Calculated properties

1. Nb₃CN₂ [Amm2]: GGA-PBEsol density of states within about 0.2 eV of the Fermi level 0.261 states/eV per atom, shear modulus (Hill average) 162.8 GPa, Young's modulus (Hill average) 411.7 GPa, Poisson's ratio (Hill average) 0.265, longitudinal speed of sound in a polycrystal 8.137 km/s, transverse speed of sound in a polycrystal 4.604 km/s
2. zirconium molybdenum carbide ZrMoC [P31m]: WC density of states within about 0.2 eV of the Fermi level 0.646 states/eV per atom